Simulation summary

1. Al cluster with 5 atoms on Ir(111), lowest-energy isomer identified, without surface reaction: PBEsol (remark: the same calculation in r2SCAN+rVV10 missed its lab check; a larger cell may hold a lower, longer shape) binding energy per atom relative to isolated adatoms (positive = bound) 0.18 eV, energy cost of splitting off one atom as an isolated adatom 0.28 eV, energy per atom above the bulk-metal reference -1.08 eV, Eb/n relative to isolated gas-phase atoms (positive = bound) 4.89 eV, binding energy relative to separate adsorbed clusters of 3 and 2 atoms (positive if bound) 0.32 eV
2. Ru5 cluster adsorbed on clean GaN(10-10), lowest-energy isomer identified, without surface reaction: rev-vdW-DF2 (remark: the same calculation in r2SCAN+rVV10 missed its lab check; a larger cell may hold a lower, longer shape) binding energy per atom relative to isolated adatoms (positive = bound) 1.79 eV, energy cost of splitting off one atom as an isolated adatom 2.52 eV, energy per atom above the bulk-metal reference 2.06 eV, Eb/n relative to isolated gas-phase atoms (positive = bound) 5.10 eV, binding energy relative to separate adsorbed clusters of 3 and 2 atoms (positive if bound) 2.98 eV
3. Ti_4 on single-layer WS2, lowest-energy isomer identified, without surface reaction: r2SCAN+rVV10 (remark: this method missed its lab check) binding energy per atom relative to isolated adatoms (positive = bound) 1.24 eV, energy per atom above the bulk-metal reference 1.78 eV, Eb/n relative to isolated gas-phase atoms (positive = bound) 3.10 eV
4. a 3-atom W cluster on TiN(111), with a full layer of F in the places of the next N, lowest form found, unreacted with the surface: r2SCAN+rVV10 (remark: this method missed its lab check; rests on an intact structure that is metastable against reacting with the surface; an idealized termination) binding energy per atom relative to isolated adatoms (positive = bound) 2.87 eV, energy cost of splitting off one atom as an isolated adatom 4.76 eV, energy per atom above the bulk-metal reference 5.26 eV, Eb/n relative to isolated gas-phase atoms (positive = bound) 3.10 eV